First-principles data

| Crystal | System | Method | Calculated band gap [eV] |
|---|---|---|---|
| ScMnSi | (100) surface slab, ≈8-Å-thick layer with the outermost Mn substituted by Fe, indices in the ordered crystal's lattice basis | HSE06 hybrid DFT | 0.00 |